Calculated properties

compound & space group & functional & result \\
\hline
Mn$_{2}$Co$_{4}$Zn$_{3}$ & P$\bar{3}$m1 & DFT-r2SCAN & bulk resistivity times mean free path along the axis where the product is largest 12.4 ×10⁻¹⁶ Ω m²; spin polarization P of the electric current 67 % \\
Ho$_{4}$Ni$_{10}$Ga$_{21}$ & C2/m & DFT-r2SCAN & plasma frequency 3.66 eV; Fermi-surface rms average of v$_{F}$ 5.26 ×10⁵ m/s; electrical resistivity times electron MFP 20.5 ×10⁻¹⁶ Ω m²; ω$_{p}$,min 1.78 eV; Drude plasma energy (maximum over directions) 5.56 eV; resistivity × MFP along the best axis 9.32 ×10⁻¹⁶ Ω m² \\
PmOI & P4/nmm & r2SCAN+rVV10 & m*$_{DOS}$ (electrons) 4.6 m_0; effective conduction band density of states (300 K) 2.5e+20 per cm³; energy distance from the lowest conduction band to the next 0.00 eV; effective mass (holes) 0.84 m_0; m*$_{DOS}$,h 4.1 m_0; valence band effective density of states N$_{v}$ at 300 K 2.1e+20 per cm³ \\
BaRuAgP & P4/nmm & DFT-r2SCAN & n(Ba 5p) per atom summed over filled states 6.0; centre of gravity of the occupied Ba 5p states with respect to the Fermi energy -14.20 eV; n(Ru 4d) per atom summed over filled states 7.6; centre of gravity of the occupied Ru 4d states with respect to the Fermi energy -2.93 eV; n(Ag 4d) per atom summed over filled states 9.9; centre of gravity of the occupied Ag 4d states with respect to the Fermi energy -4.78 eV \\
La8Ga2Al & Immm & DFT-r2SCAN & atomic volume 30.7 Å^3/atom \\
MgRh4Zn2Si & P4/mmm & DFT-r2SCAN & average net Bader charge per Mg atom 1.60 e; average net Bader charge per Rh atom -0.80 e; average net Bader charge per Zn atom 0.42 e; average net Bader charge per Si atom 0.76 e \\
La$_{5}$Ti$_{2}$O$_{12}$ & C2/m & DFT-r2SCAN & net magnetization 0.05 Bohr magnetons per atom \\
Hf$_{3}$Pd$_{12}$Al & P4/mmm & DFT-r2SCAN & density of states at the Fermi level 0.11 per eV per atom \\
CuMoTeO$_{6}$ & P$\bar{4}$2$_{1}$m & r2SCAN+U+rVV10 & Cu atomic magnetic moment μ(Cu) 0.76 μB \\
U$_{3}$F$_{12}$·H$_{2}$O & Cm & r2SCAN+U & 44 component of the elastic stiffness tensor in Voigt notation 32.0 GPa; 55 component of the elastic stiffness tensor in Voigt notation 40.6 GPa; 66 component of the elastic stiffness tensor in Voigt notation 58.2 GPa; 15 component of the elastic stiffness tensor in Voigt notation -1.6 GPa; 25 component of the elastic stiffness tensor in Voigt notation 12.7 GPa; 35 component of the elastic stiffness tensor in Voigt notation 4.9 GPa \\
RaZnPH & P3m1 & DFT-r2SCAN & ΔE$_{f}$ -0.73 eV atom⁻¹ \\
Cs$_{2}$Sb$_{2}$OF$_{10}$ & P2/c & DFT-r2SCAN & m*$_{DOS}$ (electrons) 0.88 m_0; effective conduction band density of states (300 K) 2.1e+19 per cm³; energy distance from the lowest conduction band to the next 0.22 eV; m*$_{DOS}$,h 22 m_0; valence band effective density of states N$_{v}$ at 300 K 2.6e+21 per cm³; splitting of the top two valence bands 0.00 eV \\